{"formula": "SnPbSSe", "sg": "Pmmn", "xc": "MS0", "formation energy [eV per atom]": -0.40}
{"formula": "Hf₂Zr₂C₃O", "sg": "R-3m", "xc": "r²SCAN", "density of states within about 0.2 eV of the Fermi level [states/eV per atom]": 0.292}